Calculated properties

crystal & case & method & minimum O–Si distance reached in the cell [angstrom] & minimum Si–Si distance reached in the cell [angstrom] \\
\hline
disilicon dinitride oxide & knocked-on nitrogen atom, sinoite lattice with c < b < a, 3-fold Si-coordinated site, cell size 200 atoms, temperature 0 K, [0.24 -0.08 -1] knock-on, 35° off the vector to a bonded neighbour, Si atom 1.4 Å ahead with a lateral offset of 1.0 Å, one simulation with 20.6 eV transferred to the struck atom & r²SCAN molecular dynamics & 1.48 & 2.39 \\